First-principles data

DD-PBE0 on HSE06 geometries run on h-boron nitride, N–vacancy complex (N(B)–Va(B)), at the measured lattice, charge 0, spin 1/2, about Cs symmetry, nucleus: N with 2 B at 1.39 Å, with the most spin finished: isotropic ¹⁴N hfcc = 108 MHz, dipolar hyperfine coupling T of ¹⁴N (A∥ = A_iso + 2T) = 25.1 MHz, ¹⁴N nuclear quadrupole coupling constant = 1.34 MHz, net unpaired spin inside the atomic Voronoi polyhedron = 0.510 electrons
PBEsol on HSE06 geometries run on beta-silicon nitride, Pd atom occupying a Si lattice site, charge 0, spin 1, about C1 symmetry, nucleus: N with 2 Si at 1.68 to 1.69 Å and 1 Pd at 2.05 Å, 2.05 Å from the atom with the most spin (remark: the ground state is unsure) finished: isotropic ¹⁴N hfcc = 16.5 MHz, dipolar hyperfine coupling T of ¹⁴N (A∥ = A_iso + 2T) = 5.60 MHz, ¹⁴N nuclear quadrupole coupling constant = -2.12 MHz, net unpaired spin inside the atomic Voronoi polyhedron = 0.279 electrons
HSE06 run on wurtzite GaN (P63mc), Sn on Ga's site next to interstitial H, charge +1, spin 1/2, about Cs symmetry, nucleus: N with 3 Ga at 1.95 to 1.97 Å and 1 Sn at 2.08 Å, 2.08 Å from the atom with the most spin (remark: this charge is never the stable one) finished: isotropic ¹⁴N hfcc = 35.8 MHz, dipolar hyperfine coupling T of ¹⁴N (A∥ = A_iso + 2T) = 6.42 MHz, ¹⁴N nuclear quadrupole coupling constant = 0.55 MHz, quadrupolar asymmetry parameter η_Q = 0.34, net unpaired spin inside the atomic Voronoi polyhedron = 0.126 electrons, PAW-sphere s spin population of the atom = 0.013 electrons
PBEsol on HSE06 geometries run on 2H-aluminum nitride, Zn atom occupying an Al lattice site, charge 0, spin 1/2, about C3v symmetry, nucleus: N with 3 Al at 1.85 to 1.89 Å and 1 Zn at 1.97 Å, 3.3 Å from the atom with the most spin, mean of 3 alike finished: isotropic ¹⁴N hfcc = 1.25 MHz, dipolar hyperfine coupling T of ¹⁴N (A∥ = A_iso + 2T) = 2.98 MHz, ¹⁴N nuclear quadrupole coupling constant = 0.90 MHz, net unpaired spin inside the atomic Voronoi polyhedron = 0.058 electrons